{"formula": "CrPuO4(OH)2", "sg": "P-1", "xc": "DFT (r2SCAN)", "magnetisation μ0M [T]": 0.45}
{"formula": "CsNaZnI₄", "sg": "P2₁/m", "xc": "r2SCAN+rVV10", "shortest Zn–I bond length [Å]": 2.58, "shortest Na–I bond length [Å]": 3.08, "shortest Cs–I bond length [Å]": 3.70}
{"formula": "Hf₆FeCo₅", "sg": "Immm", "xc": "r2SCAN + spin-orbit coupling", "magneto-crystalline anisotropy energy density K_MCA [MJ/m³]": 0.058, "E_MAE [meV per magnetic atom]": 0.012, "magnetization due to electron spin [T]": 0.31}
{"formula": "ZnCr₃(SO₄)₆", "sg": "R3", "xc": "r2SCAN+U", "average Zn Bader charge [e]": 1.53, "average Cr Bader charge [e]": 2.08, "average S Bader charge [e]": 4.14, "average O Bader charge [e]": -1.36}
{"formula": "La₂ScZrO", "sg": "P4/mmm", "xc": "DFT (r2SCAN)", "remark": "metallic, and in good metals electrons carry most of the heat", "K/μ": 1.43, "speed of longitudinal sound waves [km s⁻¹]": 4.60, "transverse speed of sound [km s⁻¹]": 2.76, "mean acoustic wave velocity [km s⁻¹]": 3.06, "ΘD [K]": 316, "κph,min [W/m-K]": 0.68}
{"formula": "LuHO", "sg": "F-43m", "xc": "DFT (r2SCAN)", "mean atoms-in-molecules (AIM) basin volume for Lu [Å3]": 12.2, "mean atoms-in-molecules (AIM) basin volume for O [Å3]": 13.9, "mean atoms-in-molecules (AIM) basin volume for H [Å3]": 7.9}
{"formula": "NbNi6Al", "sg": "P4/mmm", "xc": "DFT (r2SCAN)", "magnitude of CQ(Al) [MHz]": 0.188, "highest ν_NQR(Al) [MHz]": 0.057}
{"formula": "YGaF₆", "sg": "C2/m", "xc": "r2SCAN+rVV10 shifted to the HSE06 gap", "zero-frequency electronic refractive index": 1.49, "ε∞": 2.22, "n(589 nm)": 1.50, "zero-frequency electronic birefringence Δn(0)": 0.060, "birefringence (λ = 589 nm)": 0.062, "νd": 98}
{"formula": "Sr2Pd4AuSn3", "sg": "P-4m2", "xc": "DFT (r2SCAN)", "bulk elastic modulus [GPa]": 83}
{"formula": "Ca2ZnOsO6", "sg": "P21/c", "xc": "hybrid DFT (HSE06)", "calculated energy band gap [eV]": 0.90}
{"formula": "Sr2MgAu4Si3", "sg": "P-4m2", "xc": "DFT (r2SCAN)", "interband imaginary permittivity ε″ at 0.5 eV": 45, "interband imaginary permittivity ε″ at 0.75 eV": 26, "interband imaginary permittivity ε″ at 1 eV": 18, "interband imaginary permittivity ε″ at 1.25 eV": 16, "interband imaginary permittivity ε″ at 1.5 eV": 13, "interband imaginary permittivity ε″ at 2 eV": 14}
{"formula": "HfTa2Ir9", "sg": "P4/mmm", "xc": "DFT (r2SCAN)", "Drude plasma frequency [eV]": 5.01, "vF,rms [×10⁵ m/s]": 5.84, "resistivity–mean free path product (ρλ) [×10⁻¹⁶ Ω m²]": 12.6, "minimum plasma frequency [eV]": 4.61, "maximum Drude plasma frequency [eV]": 5.20, "figure of merit ρλ along the optimal transport axis [×10⁻¹⁶ Ω m²]": 11.8}
{"formula": "RbAg₂VS₄", "sg": "Ama2", "xc": "r2SCAN+rVV10", "Rb 4p orbital occupancy per atom": 6.0, "normalized first moment of the occupied Rb 4p projected density of states about the VBM [eV]": -10.88, "Ag 4d orbital occupancy per atom": 9.7, "normalized first moment of the occupied Ag 4d projected density of states about the VBM [eV]": -3.94, "V 3d orbital occupancy per atom": 3.8, "normalized first moment of the occupied V 3d projected density of states about the VBM [eV]": -3.02}
{"formula": "ScNi₃", "sg": "P6₃/mmc", "xc": "DFT (r2SCAN)", "perceptual lightness L*": 83, "redness (a*)": -1, "b*": 3, "C*": 3}
{"formula": "Nb2Pd8Pt", "sg": "C2/m", "xc": "DFT (r2SCAN)", "E_f [eV/atom]": -0.40}
{"formula": "La5CoBi2", "sg": "Pbam", "xc": "r2SCAN+rVV10", "calculated band gap in the presence of spin-orbit coupling [eV]": 0.00}